At the PET-MAD-S 1.6 (machine-learned potential) level, La6Bi3PSe2 (space group C2/m) shows a formation enthalpy of -1.7 eV per atom.

At the SCAN+rVV10 level, In3AlN3Sb (space group P3m1, #156) shows a formation enthalpy of -0.3 eV per atom.

At the PBEsol level, Au4In4TeSe7 (space group Pm, #6) shows a formation enthalpy of -0.3 eV per atom.

According to SevenNet-l3i5+D3(BJ) (machine-learned potential), Sr2PtH4 (space group I4/mmm) has a formation enthalpy of -0.6 eV per atom.

At the PBEsol+D3(BJ) level, C7H4Br2Se (space group P2_1/m, #11) (remark: doubtful: it includes the strain energy of another functional's geometry) shows a formation enthalpy of 0.2 eV per atom.

According to LDA, SnPb3 (space group Pmmn, #59) (remark: doubtful: it includes the strain energy of another functional's geometry) has a formation enthalpy of 0.2 eV per atom.

At the PBEsol level, Ti3Ru5 (space group Cmmm) shows a formation enthalpy of -0.4 eV per atom.

At the r²SCAN+SOC level, SrLa3Mg4 (space group I41/amd) (remark: doubtful: it includes the strain energy of another functional's geometry) shows a formation enthalpy of -0.1 eV per atom.

At the r²SCAN level, ScCoGeC (space group Pmc2_1, #26) shows a formation enthalpy of 0.0 eV per atom.

According to PBEsol, Ta4Nb3 (space group P6/mmm, #191) has a formation enthalpy of 0.1 eV per atom.

According to HSE06, NbMo2Si3C6 (space group P3m1, #156) (remark: doubtful: it includes the strain energy of another functional's geometry) has a formation enthalpy of 0.2 eV per atom.

At the HSE06+D3(BJ) level, ordered PtSe1.2Te0.8 (space group P-3m1, #164) (remark: doubtful: it includes the strain energy of another functional's geometry) shows a formation enthalpy of -0.4 eV per atom.